When the initial uptake of tetrakis(dimethylamido)molybdenum after the inhibitor (dimethylamino)trimethylsilane (100 Pa; a full layer wherever it stays) on adsorbate-free W(110) against non-crystalline Si<sub>3</sub>N<sub>4</sub> with 4.3 NH<sub>2</sub> and 4.3 NH per square nanometre (partial pressure of the precursor: 10 Pa) is calculated with transition-state theory on optB88-vdW//r2SCAN+rVV10 (no better than guessing on published processes) (remark: r2SCAN+rVV10 missed its lab check on sticking probabilities; first steps on ideal surfaces, not a film's selectivity; one patch of a glass that a learned potential made; the reference surface relaxed to a lower form; the slab has a lower form; this approach missed its lab check on selectivity; uptake on W(110) may be too high), the lg of the substrate-to-substrate uptake rate ratio, W(110) divided by Si<sub>3</sub>N<sub>4</sub>, T = 150 °C is -16.0, the lg of the substrate-to-substrate uptake rate ratio, W(110) divided by Si<sub>3</sub>N<sub>4</sub>, T = 250 °C is -13.6 and the lg of the substrate-to-substrate uptake rate ratio, W(110) divided by Si<sub>3</sub>N<sub>4</sub>, T = 350 °C is -12.0.